crystal  space group  case  functional  formation energy per atom [eV/atom]
Fe3 Ge2 La1  P63/mmc  ferromagnetic  DFT-PBEsol  -0.43